Relaxed structures from a DFT study of P at the Σ27 (115)[1-10] symmetric tilt grain boundary in fcc Cu

They can include metastable forms and reference structures, such as a clean host or a free molecule. Learned potentials proposed many of the starting structures, and made any amorphous part.

A bicrystal and its third vector (Cu215P), relaxed in r2SCAN:
216
Lattice="7.5851 0 0 0 13.1378 0.0061 0 0.0116 24.9883" pbc="T T T"
Cu 2.516 7.56 0.292
Cu 5.045 7.561 0.292
Cu 7.574 7.56 0.292
Cu 1.253 2.943 0.712
Cu 3.781 2.946 0.716
Cu 6.31 2.946 0.716
Cu 1.253 5.496 1.003
Cu 3.781 5.497 1.004
Cu 6.31 5.497 1.004
Cu 2.518 10.716 0.959
Cu 5.045 10.712 0.963
Cu 7.573 10.716 0.959
Cu 1.253 12.795 1.395
Cu 3.782 12.792 1.396
Cu 6.309 12.793 1.396
Cu 1.253 8.726 2.043
Cu 3.78 8.724 2.044
Cu 6.311 8.725 2.044
Cu 2.518 1.593 2.29
Cu 5.045 1.593 2.291
Cu 7.573 1.593 2.29
Cu 2.516 4.089 2.634
Cu 5.045 4.09 2.636
Cu 7.575 4.089 2.634
Cu 2.516 6.68 2.999
Cu 5.046 6.681 3.001
Cu 7.575 6.68 2.999
Cu 1.253 10.981 3.094
Cu 3.781 10.98 3.096
Cu 6.31 10.98 3.096
Cu 1.253 0.139 3.823
Cu 3.781 0.138 3.823
Cu 6.31 0.138 3.823
Cu 1.253 2.548 4.238
Cu 3.783 2.548 4.242
Cu 6.309 2.548 4.242
Cu 2.517 9.149 4.185
Cu 5.046 9.149 4.183
Cu 7.575 9.15 4.185
Cu 1.253 4.982 4.607
Cu 3.777 4.981 4.602
Cu 6.315 4.981 4.602
Cu 1.254 7.34 5.235
Cu 3.779 7.339 5.234
Cu 6.313 7.339 5.233
Cu 2.516 11.637 5.172
Cu 5.046 11.636 5.172
Cu 7.575 11.637 5.172
Cu 2.517 0.912 5.822
Cu 5.046 0.906 5.824
Cu 7.575 0.912 5.822
Cu 2.517 3.296 6.247
Cu 7.575 3.296 6.247
Cu 1.254 9.869 6.249
Cu 5.046 3.289 6.253
Cu 3.779 9.872 6.252
Cu 6.313 9.872 6.252
Cu 2.513 5.682 6.68
Cu 5.046 5.67 6.652
Cu 7.579 5.682 6.68
Cu 2.514 8.095 7.322
Cu 5.046 8.094 7.301
Cu 7.579 8.095 7.322
Cu 1.254 12.384 7.257
Cu 3.776 12.386 7.256
Cu 6.316 12.386 7.256
Cu 1.254 1.606 7.888
Cu 3.783 1.604 7.891
Cu 6.311 1.604 7.891
Cu 1.254 4.043 8.256
Cu 3.778 4.041 8.257
Cu 6.315 4.041 8.257
Cu 2.513 10.575 8.33
Cu 5.047 10.597 8.319
Cu 7.581 10.575 8.33
Cu 6.294 6.449 8.65
Cu 3.8 6.449 8.65
Cu 1.254 6.457 8.696
Cu 1.254 8.735 9.426
Cu 3.799 8.752 9.383
Cu 6.295 8.752 9.383
Cu 2.519 13.044 9.496
Cu 5.047 13.029 9.503
Cu 7.574 13.044 9.496
Cu 2.518 2.502 9.857
Cu 5.047 2.489 9.857
Cu 7.576 2.502 9.857
Cu 2.516 5.002 10.211
Cu 5.047 4.986 10.201
Cu 7.578 5.002 10.211
Cu 1.255 10.994 10.474
Cu 3.776 10.984 10.47
Cu 6.318 10.984 10.47
P 1.254 6.924 11.129
Cu 3.798 6.928 11.09
Cu 6.297 6.928 11.09
Cu 1.255 1.071 11.479
Cu 3.783 1.091 11.491
Cu 6.311 1.091 11.491
Cu 2.521 8.973 11.545
Cu 5.047 9.004 11.531
Cu 7.574 8.973 11.545
Cu 1.255 3.591 11.772
Cu 3.78 3.634 11.777
Cu 6.315 3.633 11.777
Cu 2.522 12.169 12.211
Cu 5.047 12.166 12.206
Cu 7.573 12.169 12.211
Cu 2.515 5.606 12.761
Cu 5.047 5.586 12.774
Cu 7.58 5.606 12.761
Cu 1.255 10.22 13.202
Cu 3.779 10.204 13.201
Cu 6.316 10.204 13.201
Cu 2.521 2.449 13.464
Cu 5.047 2.448 13.459
Cu 7.574 2.449 13.464
Cu 1.255 7.655 13.51
Cu 3.799 7.654 13.522
Cu 6.295 7.653 13.523
Cu 1.255 0.371 13.889
Cu 3.784 0.371 13.889
Cu 6.312 0.371 13.889
Cu 1.255 4.445 14.527
Cu 3.775 4.449 14.524
Cu 6.319 4.449 14.524
Cu 2.52 11.57 14.781
Cu 5.048 11.567 14.772
Cu 7.575 11.57 14.781
Cu 2.517 9.072 15.125
Cu 5.047 9.083 15.141
Cu 7.577 9.072 15.125
Cu 2.517 6.483 15.502
Cu 5.047 6.482 15.513
Cu 7.577 6.483 15.502
Cu 1.255 2.188 15.593
Cu 3.784 2.192 15.592
Cu 6.311 2.192 15.592
Cu 1.255 13.029 16.316
Cu 3.786 13.031 16.313
Cu 6.309 13.031 16.313
Cu 2.517 4.025 16.67
Cu 5.047 4.03 16.662
Cu 7.577 4.025 16.67
Cu 1.255 10.62 16.734
Cu 3.781 10.624 16.732
Cu 6.313 10.624 16.733
Cu 1.254 8.186 17.101
Cu 3.78 8.19 17.104
Cu 6.313 8.19 17.104
Cu 2.52 1.534 17.667
Cu 5.047 1.537 17.668
Cu 7.574 1.534 17.667
Cu 1.254 5.829 17.737
Cu 3.781 5.83 17.737
Cu 6.312 5.83 17.737
Cu 2.519 12.262 18.318
Cu 5.047 12.26 18.315
Cu 7.575 12.262 18.318
Cu 1.254 3.307 18.741
Cu 3.783 3.312 18.736
Cu 6.31 3.312 18.736
Cu 2.518 9.878 18.742
Cu 5.047 9.879 18.741
Cu 7.575 9.878 18.742
Cu 2.517 7.494 19.169
Cu 5.046 7.496 19.171
Cu 7.575 7.494 19.169
Cu 1.254 0.788 19.752
Cu 3.783 0.789 19.75
Cu 6.31 0.788 19.75
Cu 2.517 5.079 19.819
Cu 5.046 5.081 19.818
Cu 7.576 5.079 19.819
Cu 1.254 11.568 20.384
Cu 3.783 11.569 20.385
Cu 6.31 11.569 20.385
Cu 3.781 9.134 20.75
Cu 6.311 9.134 20.75
Cu 2.52 2.596 20.81
Cu 5.046 2.598 20.809
Cu 7.573 2.596 20.81
Cu 1.253 9.134 20.751
Cu 1.253 6.723 21.17
Cu 3.78 6.724 21.169
Cu 6.311 6.724 21.169
Cu 1.253 4.428 21.897
Cu 3.782 4.43 21.896
Cu 6.31 4.43 21.896
Cu 2.519 0.132 21.986
Cu 5.046 0.133 21.989
Cu 7.573 0.132 21.986
Cu 2.517 10.681 22.355
Cu 5.046 10.68 22.355
Cu 7.574 10.681 22.355
Cu 2.517 8.184 22.701
Cu 5.045 8.183 22.701
Cu 7.574 8.184 22.701
Cu 1.253 2.173 22.948
Cu 3.782 2.175 22.95
Cu 6.31 2.175 22.95
Cu 1.253 6.246 23.596
Cu 3.78 6.246 23.597
Cu 6.31 6.246 23.597
Cu 2.518 4.166 24.029
Cu 5.045 4.166 24.03
Cu 7.573 4.166 24.029
Cu 1.253 12.09 23.985
Cu 3.783 12.09 23.986
Cu 6.309 12.09 23.986
Cu 1.253 9.538 24.277
Cu 3.781 9.537 24.275
Cu 6.31 9.537 24.275
Cu 2.518 1.013 24.7
Cu 5.045 1.013 24.702
Cu 7.573 1.013 24.7

A bicrystal and its third vector (Cu71P), relaxed in r2SCAN:
72
Lattice="2.5284 0 0 0 13.1378 0.0121 0.0001 0.0231 24.9789" pbc="T T T"
Cu 2.526 7.56 0.291
Cu 1.262 2.95 0.723
Cu 1.262 5.498 1.009
Cu 2.526 10.72 0.958
Cu 1.262 12.797 1.398
Cu 1.262 8.727 2.043
Cu 2.526 1.597 2.293
Cu 2.526 4.092 2.641
Cu 2.526 6.683 3.004
Cu 1.262 10.982 3.094
Cu 1.262 0.141 3.821
Cu 1.262 2.552 4.241
Cu 2.526 9.152 4.186
Cu 1.262 4.986 4.608
Cu 1.262 7.343 5.238
Cu 2.526 11.641 5.166
Cu 2.526 0.913 5.818
Cu 2.526 3.296 6.246
Cu 1.262 9.88 6.25
Cu 2.526 5.683 6.678
Cu 1.262 12.385 7.249
Cu 2.526 8.104 7.312
Cu 1.262 1.605 7.883
Cu 1.262 4.045 8.25
Cu 2.526 10.589 8.334
Cu 1.262 6.461 8.666
Cu 1.262 8.759 9.396
Cu 2.526 13.041 9.485
Cu 2.526 2.495 9.85
Cu 2.526 4.99 10.201
Cu 1.262 10.991 10.48
P 1.262 6.945 11.077
Cu 1.262 1.06 11.474
Cu 2.526 8.967 11.555
Cu 1.262 3.585 11.768
Cu 2.526 12.159 12.224
Cu 2.526 5.624 12.719
Cu 1.262 10.205 13.213
Cu 2.526 2.447 13.465
Cu 1.262 7.655 13.543
Cu 1.262 0.376 13.89
Cu 1.262 4.468 14.491
Cu 2.526 11.578 14.781
Cu 2.526 9.084 15.137
Cu 2.526 6.492 15.517
Cu 1.262 2.208 15.588
Cu 1.262 13.047 16.312
Cu 2.526 4.052 16.644
Cu 1.262 10.637 16.733
Cu 1.262 8.203 17.109
Cu 2.526 1.554 17.661
Cu 1.262 5.843 17.74
Cu 2.526 12.278 18.311
Cu 1.262 3.334 18.719
Cu 2.526 9.894 18.74
Cu 2.526 7.51 19.172
Cu 1.262 0.807 19.741
Cu 2.526 5.095 19.817
Cu 1.262 11.585 20.377
Cu 1.262 9.151 20.747
Cu 2.526 2.619 20.793
Cu 1.262 6.74 21.167
Cu 1.262 4.446 21.891
Cu 2.526 0.149 21.971
Cu 2.526 10.699 22.349
Cu 2.526 8.202 22.697
Cu 1.262 2.187 22.933
Cu 1.262 6.261 23.591
Cu 2.526 4.178 24.02
Cu 1.262 12.117 23.975
Cu 1.262 9.561 24.269
Cu 2.526 1.044 24.697
